Simulation summary

Cs7Cd3Br13 (cesium cadmium bromide) (I4/mcm) | r2SCAN+rVV10 | rms atomic displacement of cesium per Cartesian direction at 0 K: 0.055 angstrom | rms atomic displacement of cadmium per Cartesian direction at 0 K: 0.048 angstrom | rms atomic displacement of bromine per Cartesian direction at 0 K: 0.060 angstrom
Ta2N (P-31m) | r²SCAN | rms atomic displacement of tantalum per Cartesian direction at 0 K: 0.026 angstrom | rms atomic displacement of nitrogen per Cartesian direction at 0 K: 0.047 angstrom
Cl4H3K (R-3c) | r²SCAN | rms atomic displacement of potassium per Cartesian direction at 0 K: 0.078 angstrom | rms atomic displacement of hydrogen per Cartesian direction at 0 K: 0.162 angstrom | rms atomic displacement of chlorine per Cartesian direction at 0 K: 0.082 angstrom
cubic Laves phase Co2Zr | r²SCAN | rms atomic displacement of zirconium per Cartesian direction at 0 K: 0.040 angstrom | rms atomic displacement of cobalt per Cartesian direction at 0 K: 0.040 angstrom
ThSe3 (thorium selenide) (P2_1/m) | r2SCAN+rVV10 | rms atomic displacement of thorium per Cartesian direction at 0 K: 0.031 angstrom | rms atomic displacement of selenium per Cartesian direction at 0 K: 0.046 angstrom
F3KOV (Pnma) | r2SCAN+U | rms atomic displacement of potassium per Cartesian direction at 0 K: 0.062 angstrom | rms atomic displacement of vanadium per Cartesian direction at 0 K: 0.042 angstrom | rms atomic displacement of oxygen per Cartesian direction at 0 K: 0.073 angstrom | rms atomic displacement of fluorine per Cartesian direction at 0 K: 0.065 angstrom
Ba3In2O6 (barium indium oxide) (I4/mmm) | r²SCAN | rms atomic displacement of barium per Cartesian direction at 0 K: 0.037 angstrom | rms atomic displacement of indium per Cartesian direction at 0 K: 0.033 angstrom | rms atomic displacement of oxygen per Cartesian direction at 0 K: 0.068 angstrom
marcasite-type RuTe2 | r²SCAN | rms atomic displacement of ruthenium per Cartesian direction at 0 K: 0.031 angstrom | rms atomic displacement of tellurium per Cartesian direction at 0 K: 0.031 angstrom
K2HfF6 (potassium hafnium fluoride) (C2/c) | r²SCAN | rms atomic displacement of potassium per Cartesian direction at 0 K: 0.060 angstrom | rms atomic displacement of hafnium per Cartesian direction at 0 K: 0.031 angstrom | rms atomic displacement of fluorine per Cartesian direction at 0 K: 0.065 angstrom
Li5CrBr8 (Cmmm) | r2SCAN+U | rms atomic displacement of lithium per Cartesian direction at 0 K: 0.110 angstrom | rms atomic displacement of chromium per Cartesian direction at 0 K: 0.045 angstrom | rms atomic displacement of bromine per Cartesian direction at 0 K: 0.050 angstrom
SrGa2S4 (strontium gallium sulfide) (Cccm) | r²SCAN | rms atomic displacement of strontium per Cartesian direction at 0 K: 0.047 angstrom | rms atomic displacement of gallium per Cartesian direction at 0 K: 0.044 angstrom | rms atomic displacement of sulfur per Cartesian direction at 0 K: 0.053 angstrom
Mn3Pt intermetallic (P-4m2) | r²SCAN | rms atomic displacement of manganese per Cartesian direction at 0 K: 0.043 angstrom | rms atomic displacement of platinum per Cartesian direction at 0 K: 0.030 angstrom